K2Te3 (Pnma) was studied in a fit to the RPA's screening (on r²SCAN's bands), where its inverse range of the screening equals 1.07 Å⁻¹.